Task: estimate the RPBE//r²SCAN+rVV10 result for the reaction O-AlCl2* + H2 → O-AlHCl* + HCl (co-reactant's ligand exchange; following O-H* + AlCl3 → O-AlCl2* + HCl; the grafted Al is bonded to one O and one OH of the surface) on hydroxylated α-cristobalite SiO₂(101) (single silanols, 4.9 OH/nm²) (A_cell = 1.63 nm²) (remark: not checked against measurements).
Answer: binding energy of the reactant to the surface (negative if bound) 0.00 eV, E_rxn (non-interacting reactants to non-interacting products) 1.35 eV, ΔE (separated reactants → adsorbed products, before desorption) 1.24 eV and desorption energy of the gas-phase product 0.11 eV